Computed values

Q: What does r2SCAN with HSE06's opening give for an a-SiO₂/largely crystalline HfO₂ stack with a dipole layer of 75% Mo/25% Pa oxide (remark: a learned potential made the glass)?
A: The calculated energy gap of the slab is 3.196 eV.

Task: estimate the r2SCAN+rVV10 result for the Tb(10-11) [P6₃/mmc]/Ca₃SiO(001) [Pnma] interface (remark: this method failed a lab check: work of separation).
Answer: work of interfacial separation 1.20 J/m²

Q: What does a dielectric-dependent hybrid with spin–orbit coupling give for SrZr0.25Ti0.75O3/KTaO3 on KTaO3(001)?
A: The band offset VBM(first layer) − VBM(second layer) is 0.117 eV, the calculated bandgap of the first layer is 3.671 eV and the calculated bandgap of the second layer is 3.775 eV.

Q: What does r2SCAN+rVV10 give for the Pd(100) [Fm-3m]/SrNb₄O₆(001) [P4/mmm] interface?
A: The work of interfacial separation is 1.98 J/m², the shortest interatomic distance across the interface is 2.50 Å and the Φ(film) − Φ(substrate) is 2.13 eV.

Q: What does r2SCAN+rVV10 give for a Cu(111)/Nb₂O₅(100) stack?
A: The interface distance d_int is 2.02 Å.

Task: estimate the r2SCAN+rVV10 result for Pm-3m ZrRh3(100) on C2/m Al2O3(100) (remark: this method failed a lab check: work of separation).
Answer: work of interfacial separation 1.51 J/m²

Task: estimate the r2SCAN+rVV10 result for a Sb(0001)/B-ended YB₂(0001) stack.
Answer: interface distance d_int 2.03 Å

Q: What does r2SCAN+rVV10 give for the AlSb(110) [F-43m]/AgAlTe₂(110) [I-42d] interface?
A: The work of separation (WoS) is 1.13 J/m², the shortest interatomic distance across the interface is 2.64 Å and the dipole at the interface is 0.06 eV.

Task: estimate the r2SCAN+rVV10 with HSE06 band edges result for TaB₂(10-11) [P6/mmm] on RbCl(100) [Fm-3m] (remark: this method failed a lab check: a barrier's change between two metals on one substrate).
Answer: electron barrier height 2.40 eV and hole barrier height 3.90 eV

Task: estimate the r2SCAN result for a LaZn₄ contact on AlN(000-1).
Answer: specific interface energy γi 1.57 J/m²

Q: What does HSE06 give for hafnium substitution for titanium at the TiSi(101)/Si(001) interface (1.69×10¹⁴ per cm²) (remark: an idealized interface; the same calculation in r2SCAN failed its lab check)?
A: The electron injection barrier at the contact is 0.59 eV and the p-type Schottky barrier height is 0.57 eV.

Task: estimate the r2SCAN+rVV10 result for the FePt(101) [P4/mmm]/Nb(110) [Im-3m] interface.
Answer: work of interfacial separation 4.63 J/m², shortest interatomic distance across the interface 2.53 Å and Φ(film) − Φ(substrate) 0.22 eV